[scalar-relativistic LDA] pair of neutral He and Al atoms in vacuum, lowest state identified, spin-unrestricted SCF (remark: unlike r2SCAN's): net number of unpaired spins (0.4 Å apart) = 1
[scalar-relativistic PBE0] pair of neutral Au and Tl atoms in vacuum, lowest state identified, spin-unrestricted SCF (remark: unlike r2SCAN's): net number of unpaired spins (0.5 Å apart) = 2
[scalar-relativistic r2SCAN] an isolated pair of neutral He and Mg atoms, lowest electronic state found, spin-unrestricted: net number of unpaired spins (0.6 Å apart) = 0.00, net number of unpaired spins (0.7 Å apart) = 0.00, net number of unpaired spins (0.8 Å apart) = 0.00, net number of unpaired spins (0.9 Å apart) = 0.00, net number of unpaired spins (1 Å apart) = 0.00, net number of unpaired spins (1.1 Å apart) = 0.00
[scalar-relativistic r2SCAN] an isolated pair of neutral Ti and Sn atoms, lowest electronic state found, spin-unrestricted: net number of unpaired spins (2 Å apart) = 4, net number of unpaired spins (2.2 Å apart) = 4, net number of unpaired spins (2.4 Å apart) = 4
[scalar-relativistic r2SCAN] pair of neutral Cl and Sc atoms in vacuum, lowest state identified, spin-unrestricted SCF: net number of unpaired spins (1.4 Å apart) = 0.00, net number of unpaired spins (1.5 Å apart) = 0.00, net number of unpaired spins (1.6 Å apart) = 0.00, net number of unpaired spins (1.8 Å apart) = 0.00, net number of unpaired spins (2 Å apart) = 2
[scalar-relativistic Hartree-Fock] an isolated pair of neutral Se and Kr atoms, lowest electronic state found, spin-unrestricted (remark: unlike r2SCAN's): net number of unpaired spins (2.4 Å apart) = 2
[scalar-relativistic ωB97M-V] pair of neutral Cu and Y atoms in vacuum, lowest state identified, spin-unrestricted SCF (remark: unlike r2SCAN's): net number of unpaired spins (2 Å apart) = 0.00
[scalar-relativistic r2SCAN] pair of neutral K and Bi atoms in vacuum, lowest state identified, spin-unrestricted SCF: net number of unpaired spins (1.3 Å apart) = 0.00, net number of unpaired spins (1.4 Å apart) = 0.00, net number of unpaired spins (1.5 Å apart) = 0.00, net number of unpaired spins (1.6 Å apart) = 0.00, net number of unpaired spins (1.8 Å apart) = 0.00, net number of unpaired spins (2 Å apart) = 0.00
[scalar-relativistic r2SCAN] pair of neutral As and Sb atoms in vacuum, lowest state identified, spin-unrestricted SCF: net number of unpaired spins (0.8 Å apart) = 0.00, net number of unpaired spins (0.9 Å apart) = 0.00, net number of unpaired spins (1 Å apart) = 0.00, net number of unpaired spins (1.1 Å apart) = 0.00, net number of unpaired spins (1.2 Å apart) = 0.00, net number of unpaired spins (1.3 Å apart) = 0.00
[scalar-relativistic r2SCAN] pair of neutral Ca and Nb atoms in vacuum, lowest state identified, spin-unrestricted SCF (remark: spin-contaminated, so the true ground state's may differ): net number of unpaired spins (2.2 Å apart) = 5, net number of unpaired spins (2.4 Å apart) = 5
[scalar-relativistic r2SCAN] an isolated pair of neutral Mn and Zr atoms, lowest electronic state found, spin-unrestricted (remark: spin-contaminated, so the true ground state's may differ): net number of unpaired spins (1.8 Å apart) = 1, net number of unpaired spins (2 Å apart) = 1
[scalar-relativistic Hartree-Fock] pair of neutral As and Ba atoms in vacuum, lowest state identified, spin-unrestricted SCF (remark: unlike r2SCAN's): net number of unpaired spins (0.7 Å apart) = 3
[scalar-relativistic ωB97M-V] pair of neutral Cr and Xe atoms in vacuum, lowest state identified, spin-unrestricted SCF (remark: unlike r2SCAN's): net number of unpaired spins (2 Å apart) = 4, net number of unpaired spins (2.2 Å apart) = 4
[scalar-relativistic r2SCAN] pair of neutral He and Pt atoms in vacuum, lowest state identified, spin-unrestricted SCF: net number of unpaired spins (0.8 Å apart) = 0.00, net number of unpaired spins (0.9 Å apart) = 0.00, net number of unpaired spins (1 Å apart) = 0.00, net number of unpaired spins (1.1 Å apart) = 0.00, net number of unpaired spins (1.2 Å apart) = 0.00, net number of unpaired spins (1.3 Å apart) = 0.00
[scalar-relativistic r2SCAN] pair of neutral C and Al atoms in vacuum, lowest state identified, spin-unrestricted SCF (remark: spin-contaminated, so the true ground state's may differ): net number of unpaired spins (1.3 Å apart) = 1, net number of unpaired spins (1.4 Å apart) = 1, net number of unpaired spins (1.5 Å apart) = 1
[scalar-relativistic r2SCAN] an isolated pair of neutral Ga and Re atoms, lowest electronic state found, spin-unrestricted: net number of unpaired spins (0.35 Å apart) = 0.00, net number of unpaired spins (0.4 Å apart) = 0.00, net number of unpaired spins (0.45 Å apart) = 0.00, net number of unpaired spins (0.5 Å apart) = 0.00, net number of unpaired spins (0.6 Å apart) = 0.00, net number of unpaired spins (0.7 Å apart) = 0.00